Calculated properties

formula  system  method  remark  contribution of the assigned motion to the band [%]
OH-terminated amorphous SiO2 (4.1 OH nm⁻²)  band of the rock of CH3 bonded to Si (mixed with the antisymmetric Si-C stretch of CH3 bonded to Si; the 3rd highest in wavenumber of 3 such; 3 modes per cell) at the reacting site after the step O-H* + SiMe3(OEt) → O-SiMe3* + EtOH, in-plane cell area of 1.5 nm²  r2SCAN+rVV10  one small patch, and a learned potential made the glass; the product may have lower forms  70